First-principles data

Within ωB97X-D3(BJ), gaseous Si(OMe)3(OEt)⁺ (doublet, cation of: ethoxytrimethoxysilane) is found to have a zero-point energy of 5.424 eV.

Within ωB97M-V//ωB97X-D3(BJ), the gas-phase dissociation SiH(NHMe) → SiH + NHMe (remark: not checked against measurements) is found to have a bond dissociation energy at 0 K of 4.35 eV.

the gas-phase dissociative electron attachment e⁻ + Ta(vinyl)F4 → Ta(vinyl)F3⁻ + F was studied in r2SCAN-D4//ωB97X-D3(BJ) (remark: not checked against measurements), where its thermochemical threshold energy at 0 K equals 5.16 eV.

Within r2SCAN ΔSCF on r2SCAN+rVV10 geometries, an O atom (bonded to H and C; donating an H bond to O) of intact adsorbed HCOOH on hydroxylated monoclinic HfO2(-111) surface (2.3 terminal OH/nm², 2.3 bridging OH/nm²) (coverage 0.76 per nm²) (remark: its lab check passed, but had no case like this; at best metastable, as a reacted form is lower) is found to have a core-level O 1s binding energy (from the vacuum level of the adsorbate-free surface, calibrated to one measured line) of 539.00 eV, a core-level O 1s binding-energy shift (relative to the substrate's own line) of 3.80 eV, an initial-state part of the O 1s shift (relative to the substrate's own line) of 2.17 eV and a final-state (screening) part of the O 1s shift (relative to the substrate's own line) of 1.63 eV.

a single Ru adatom at a close-packed step of Cu(100) was studied in PBEsol (remark: the adatom is metastable, as it's lower once it enters or rearranges the surface), where its energy at the step's foot relative to the terrace equals -0.651 eV.

The etch step (*N)2(*NH)Si(OH) + HF(g) + H2O(g) → (*N)2SiF(OH)···*NH2 + H2O(g) (HF adding across the Si-N back bond (to *NH), with H2O as the proton's relay) on β-Si3N4(0001) with 6.0 NH2 and 6.0 NH per nm² (1.50 nm² cell) was studied in transition-state theory on RPBE//r2SCAN+rVV10 (remark: r2SCAN+rVV10 missed its lab check on barriers; the products lie above the transition state), where its log10 of the rate constant of crossing the barrier in s⁻¹ (from the adsorbed state, 25 °C) equals -10.2, its log10 of the rate constant of crossing the barrier in s⁻¹ (from the adsorbed state, 250 °C) equals -0.8 and its log10 of the rate constant of crossing the barrier in s⁻¹ (from the adsorbed state, 600 °C) equals 4.2.

Within r²SCAN, Si vacancy in ZrSi (Cmcm) (remark: this method missed its lab check on diffusion in compounds; a lower path may exist) is found to have a migration barrier (along b) of 5.08 eV and an activation energy of diffusion, formation plus migration (along b, stoichiometric crystal at 300 °C) of 7.36 eV.

the surface reaction SiHN(CH3)2_ads → SiN(CH3)2_ads + H_ads on single-crystal W(110) was studied in RPBE//rev-vdW-DF2 (remark: the top lies below the separated reactants or products), where its activation barrier from the adsorbed reactant equals -0.47 eV.